First-principles data

Task: estimate the r2SCAN+rVV10 result for tricarbonyl(1,3-cyclohexadiene)ruthenium adsorbed on bare W(110) surface (1.13 nm² supercell).
Answer: shortest distance from the molecule's C to the surface's W 2.15 Å, shortest distance from the molecule's O to the surface's W 2.13 Å, elongation of the molecule's most stretched C-O bond on adsorption 19 % and net Bader charge of the adsorbed molecule -3.24 e